Computed values

Y₂H₂Se₃S (Pm, #6) was studied in rVV10, where its formation energy per atom equals -1.2 eV per atom.
Within DFT (LDA), SnSSe (P3m1, #156) (remark: doubtful: it includes the strain energy of another functional's geometry) is found to have a formation energy per atom of -0.4 eV per atom.